a-Si₃N₄ with 4.3 NH₂/nm² and 4.3 NH/nm², reaction [C5H7O2]* + Mo(PhEt)2 → [C5H7O2]Mo(PhEt)* + PhEt (Mo(PhEt)2 = bis(ethylbenzene)molybdenum) at a full inhibitor layer of acetylacetone (enol) (bound by Hacac + NH2* → C5H7O2* + NH3; 3.4 per nm²), 1.16 nm² slab cell, gas phase at 10 Pa | transition-state theory on optB88-vdW//r2SCAN+rVV10 (remark: not checked against measurements; from a constrained structure, not a true saddle; its edge-sharing tetrahedra may be unusually reactive; its electronic state is in doubt; one patch of a glass that a learned potential made; the products lie above the transition state; the slab has a lower form; with estimated vibrations) | log₁₀ of the net reaction rate per surface site (s⁻¹) at 150 °C, side reactions ignored: -12.3 | log₁₀ of the net reaction rate per surface site (s⁻¹) at 250 °C, side reactions ignored: -10.5 | log₁₀ of the net reaction rate per surface site (s⁻¹) at 350 °C, side reactions ignored: -9.3
bare Cu(111), reaction [C4H9S]* + Hf(NMe2)4 → NMe2* + [C4H9S]Hf(NMe2)3* (Hf(NMe2)4 = tetrakis(dimethylamido)hafnium) at a full inhibitor layer of diethyl sulfide (bound by Et2S → C4H9S* + ½ H2; 2.7 per nm²), 1.48 nm² cell, gas at 10 Pa | transition-state theory on r2SCAN+rVV10 (remark: not checked against measurements; the product can fall back, so it assumes a further step that takes 1 s; with estimated vibrations) | log₁₀ of the net reaction rate per surface site (s⁻¹) at 150 °C, side reactions ignored: -27.7 | log₁₀ of the net reaction rate per surface site (s⁻¹) at 250 °C, side reactions ignored: -26.0 | log₁₀ of the net reaction rate per surface site (s⁻¹) at 350 °C, side reactions ignored: -24.8
bare W(110), reaction Mo(CO)6 → Mo(CO)5* + CO* at a full inhibitor layer of (dimethylamino)trimethylsilane (bound by SiMe3(NMe2) → SiC5H14N* + ½ H2; 2.0 per nm²), 1.48 nm² cell, gas at 10 Pa | transition-state theory on optB88-vdW//r2SCAN+rVV10 (remark: not checked against measurements; from a constrained structure, not a true saddle; the inhibitors move aside, over an unknown barrier; the rate leaves out the wait in a deeper state, so may be far too fast; the top may be a constrained point on the way into the layer; with estimated vibrations) | log₁₀ of the net reaction rate per surface site (s⁻¹) at 150 °C, side reactions ignored: 2.0 | log₁₀ of the net reaction rate per surface site (s⁻¹) at 250 °C, side reactions ignored: 1.2 | log₁₀ of the net reaction rate per surface site (s⁻¹) at 350 °C, side reactions ignored: 0.7
amorphous SiO2 with 4.1 OH per nm², reaction O-H* + Si3H8 → O-SiH(SiH3)2* + H2, 1.45 nm² cell, gas at 10 Pa | transition-state theory on HSE06-D3(BJ)//r2SCAN+rVV10 (remark: r2SCAN+rVV10 missed its lab check on sticking probabilities; one patch of a glass that a learned potential made; the slab has a lower form) | log₁₀ of the net reaction rate per surface site (s⁻¹) at 150 °C, side reactions ignored: -11.0 | log₁₀ of the net reaction rate per surface site (s⁻¹) at 250 °C, side reactions ignored: -9.2 | log₁₀ of the net reaction rate per surface site (s⁻¹) at 350 °C, side reactions ignored: -7.9 | log₁₀ of the net reaction rate per surface site (s⁻¹) at 450 °C, side reactions ignored: -6.9